Simulation summary

BaCd₂(AsO₄)₂ (R3̄) / DFT-r2SCAN / K0: 62 GPa
Nb₂InSn (P6̄m2) / DFT-r2SCAN / density: 7.37 g/cc / formation energy ΔEcp relative to the most competing phases: 193 meV/atom / atomisation energy per atom: 4.61 eV atom⁻¹ / DOS at the Fermi level: 0.67 per eV per atom
Mn₂MoGe (Fm3̄m) / DFT-PBEsol / shear modulus G: 106 GPa / elastic modulus (E): 281 GPa
LaYHfSe₅ (P4/nmm) / r2SCAN+rVV10 / V/N: 28 Å3/atom
FePtInO₅ (Cm) / r2SCAN+U / density: 8.27 g/cc / formation energy ΔEcp relative to the most competing phases: 80 meV/atom
Na₂WSe₃S (Pnma), nonmagnetic calculation / DFT-r2SCAN / formation energy from the elements: -0.9 eV atom⁻¹
Pb2TiO5 (Aea2) / r2SCAN+rVV10 / magnetization M: 0.0 μB/atom
ZrTaV₂Se₆ (P2₁/m) / r2SCAN+rVV10 (remark: the magnetic order is undecided) / largest atomic magnetic moment: 1.77 μ_B / magnetisation μ0M: 0.19 T / magnitude of the spin polarisation P at the Fermi energy: 13 % / energy advantage of parallel spin alignment over the best alternative arrangement: 0.7 meV per magnetic atom
wurtzite AlN (P63mc) / DFT-r2SCAN / theoretical smallest direct band-gap energy Eg,dir: 4.88 eV; vs experiment: band gap 6.0 eV (direct)
Ti₅MnSb₂ (I4/mcm) / DFT-r2SCAN / formation energy from the elements: -0.4 eV atom⁻¹
SrSnO2 (C2/c) / DFT-r2SCAN / theoretical smallest direct band-gap energy Eg,dir: 1.88 eV
(211) LaMn₂B₆ surface (Immm) / DFT-r2SCAN / work function Φ: 3.8 eV